Within r2SCAN+rVV10, Au3 Ba2 Bi4 Mg1 in P-4m2 is found to have a density of states at the Fermi energy including spin-orbit interaction of 0.19 per eV per atom. Within r2SCAN, As1 Br2 N1 Zn4 in I-4 is found to have an energy separation between the two highest valence bands of 0.00 eV. Within r2SCAN shifted to the HSE06 gap, As1 P1 Sn1 Zn1 in I2₁2₁2₁ is found to have a refractive index n_a at 589 nm of 4.01, a refractive index for 589 nm light polarised parallel to the b-axis of 3.99 and a n (E ∥ c, λ = 589 nm) of 3.94. Ge10 Os4 Tm5 in P4/mbm was studied in r2SCAN, where its Fermi-level density of states equals 0.48 per eV per atom.